monoclinic YAgSe2 in C2/m, No. 12, under biaxial strain of -0.5% in the (010) plane by LDA => strain energy E_s 0.335 meV per atom, average in-plane normal stress (+ tensile, − compressive) -0.460 GPa
CrAs2 in C2/m, +3% uniaxial strain along [001] by r2SCAN => distance from Cr to its farthest first-shell neighbor 2.896 angstrom, mean transverse normal strain -0.593 %